Simulation summary

V at the Σ11 (332)[1-10] symmetric tilt grain boundary in bcc Mo, most stable site, one solute atom per 0.93 nm²; r2SCAN; shortest V-Mo distance from the solute: 2.51 Å; q_Bader of the V solute: 0.74 e; V_Vor(V solute): 15.0 Å³
Cu/Ti(0001) (single adatom, B step, triangular microfacet); transition-state theory on r2SCAN+rVV10 with PBEsol's prefactor (remark: this method missed its lab check on barriers; the prefactor is assumed, and may be tenfold off); single-path rate of adatom descent at the step via atomic exchange at 25 °C: 5.3e+07 s⁻¹; single-path rate of adatom descent at the step via atomic exchange at 100 °C: 4.3e+08 s⁻¹; single-path rate of adatom descent at the step via atomic exchange at 250 °C: 4.6e+09 s⁻¹; single-path rate of adatom descent at the step via atomic exchange at 400 °C: 1.7e+10 s⁻¹
monoclinic hafnium oxide, titanium atom occupying a hafnium lattice site next to a magnesium atom occupying a hafnium lattice site, M_tot = 0 μ_B at q = 0, M_tot = 1 μ_B at q = -1, metastable state at q = -1; HISS (remark: one charge is never the lowest (negative U)); ΔQ (0/-1): 1.77 amu^½ Å; largest atomic displacement between the 0 and -1 charge states: 0.16 Å
HfO2/SiO2 on Si(001), O atom (bonded to 2 Si at 1.61 to 1.65 Å with an angle of 135°; 2.6 Å from the defect's centre; 0.6 Å into the Si from the Si/SiO2 interface at the channel's upper face) at interstitial O (charge 0; 1.4 Å into the amorphous SiO2 from the Si/SiO2 interface at the channel's upper face) in a stack; PBEsol ΔSCF on HSE06 geometries (remark: atoms' shifts narrowly missed their lab check; one small model of the interface; atoms move off their sites); O 1s binding energy shift with respect to the same atom without the defect: -0.66 eV; initial-state contribution to the O 1s core-level shift relative to the same atom without the defect: -0.23 eV; final-state term of ΔEB(O 1s) relative to the same atom in the defect-free model: -0.43 eV
germanium Ge-Ge bond oxidation (aqueous, oxidizer H₂SO₅, cluster model GeH₂(OH)-GeH₃), 3 more explicit waters, c(etchant) = 1 mol/L, etchant preassembled, oxidation in multiple steps; LC-ωPBE-D3(BJ)/SMD//B3LYP-D4 (remark: this method missed its lab check; B3LYP-D4 and ωB97M-V disagree, so the saddle may be misplaced; ωB97M-V's barriers for Ge and SiGe are far above those from measured etch rates); maximum Gibbs energy rise from the reactants or any minimum to a later transition state at 25 °C: 138.1 kJ mol⁻¹; log10(k_Eyring/s⁻¹) per bond at 25 °C with 1 mol/L pre-associated etchant: -11.4
reaction cyclo[CCCCHCH]* → CCHCHCC* on Al-terminated D023-ZrAl3(110); rev-vdW-DF2 (remark: this method missed its lab check); forward barrier Ea,fwd, referenced to the adsorbed reactant: 0.92 eV
trigonal ditungsten carbide (W₂C) [P3̄1m], migration of the oxygen interstitial, fastest direction, in the (001) plane, at 1 bar O₂, assuming a dilute solution and no compound formation; r2SCAN+rVV10 + harmonic transition-state theory on rescaled r2SCAN geometries and vibrations (remark: not checked against measurements; beyond the dilute limit, so only a formal value); base-10 logarithm of the permeability in atoms per meter per second at 100 °C: 10.8; base-10 logarithm of the permeability in atoms per meter per second at 400 °C: 13.6
zinc blende boron nitride, vacancy on the boron sublattice next to a calcium atom occupying a boron lattice site, lowest-energy state along the hop path; HSE06 (remark: not checked against measurements); P_min (q = -4, EF at VBM), lowest principal value of the elastic dipole tensor Pij (P > 0 for expansion): 28.1 eV; intermediate principal value of the force dipole tensor (elastic dipole, positive for dilation of the crystal) in the -4 charge state, EF at the valence band top: 58.3 eV; largest elastic dipole eigenvalue at charge -4, Fermi energy at the valence-band maximum (positive if the lattice expands): 65.3 eV
the gas-phase dissociative ionization e⁻ + CoFCl(tmeda) → CoFCl + tmeda⁺ + 2 e⁻, tmeda: tetramethylethylenediamine; PBE0-D3(BJ)//ωB97X-D3(BJ) (remark: not checked against measurements); thermochemical threshold at 0 K: 9.03 eV
aluminum nitride (AlN), zirconium atom occupying an aluminum lattice site next to a hafnium atom occupying an aluminum lattice site, charge state -1, total spin 1/2, point group approx. Cs; PBEsol on HSE06 geometries; summed spin population Σρ(Al): 0.23 electrons; summed spin population Σρ(Hf): 0.18 electrons; summed spin population Σρ(N): 0.29 electrons; summed spin population Σρ(Zr): 0.31 electrons
α-AlF₃ (011̄2) surface with one additional AlF₃ unit on it, reaction Al* + 3 F* + 3 H2O(g) → Al(OH)3(g) + 3 HF(g) at the added Al atom (originally bonded to 5 F), simulation cell with a 1.92 nm² cross-section parallel to the surface; HSE06-D3(BJ)//r2SCAN+rVV10 (remark: r2SCAN+rVV10 missed its lab check on which materials etch); ΔE_rxn per atom removed (overall reaction): 4.57 eV
V_Ga near the SiO₂/GaN(11̄00) interface, 6.2-Å depth into GaN relative to interface 2, bonded to 4 N atoms; HSE06 (remark: one site in one model; a metastable level; a broken-symmetry spin state; this method missed its lab check); (+1/0) charge transition level above the VBM of GaN: 0.72 eV; distance below the GaN CBM of the Fermi level at which charge states +1 and 0 have equal formation energy: 2.49 eV; thermodynamic charge-state transition energy (+1/0) measured from the valence band top of amorphous SiO₂: 1.99 eV; depth of the (+1/0) defect level below the conduction band edge of amorphous SiO₂: 5.49 eV
hexagonal lanthanum oxide [P3̄m1], antimony atom occupying a lanthanum lattice site, M_tot = 1 μ_B at q = -1, M_tot = 0 μ_B at q = -2, metastable state at q = -2; r2SCAN (remark: one charge is never the lowest (negative U); such values missed their lab check); relaxation energy in charge state -1, from the equilibrium geometry of charge state -2: 1.11 eV; mean number of phonons emitted (Huang–Rhys factor) on relaxing in charge state -1 from the charge -2 geometry: 43; effective vibrational quantum ħΩ at charge -1 along the generalized coordinate Q between charge states -1 and -2: 21 meV; relaxation energy in charge state -2, from the equilibrium geometry of charge state -1: 1.20 eV; mean number of phonons emitted (Huang–Rhys factor) on relaxing in charge state -2 from the charge -1 geometry: 43; effective vibrational quantum ħΩ at charge -2 along the generalized coordinate Q between charge states -1 and -2: 24 meV
free-standing (011) slab of nonpolar orthorhombic (Pbcn) ZrO₂ with 8 cation layers, orientation given in the axes of a 5.0 × 5.6 × 5.2 Å cell, both faces clean; r2SCAN+rVV10 (remark: not checked against measurements; the Pbcn crystal isn't quite a minimum; it may have no barrier to the lower form; only metastable); specific surface energy (mean of both faces): 1.9 J/m2; relative energy (vs. this slab's lowest-energy structure found): 31 meV per cation
second intermediate in the aqueous cleavage of the Si-Ge bond of Si(GeH₃)(OH)₂-GeH₃ (a cluster model of SiGe) by F⁻, 4 further explicit waters, etchant at 1 mol/L, associative path; at this point: with the bond broken and a new group on the center; B3LYP-D4/C-PCM; Si–Ge_LG distance (LG: leaving group): 4.126 Å; new Si–F bond length: 1.627 Å; angle θ between the newly formed bond and the bond to the leaving group (LG): 151 °
Ir(111), with a quarter layer of O in fcc hollows (2×2), O atom (bonded to N) of intact adsorbed Co(CO)3(NO), coverage 0.98 per nm²; r2SCAN ΔSCF on r2SCAN+rVV10 geometries (remark: its lab check passed, but had no case like this; partly dissociated, with a bond stretched by over 18%; at best metastable, as a reacted form is lower); binding energy of the O 1s photoemission line (zero at the Fermi level, calibrated using one measured line): 531.09 eV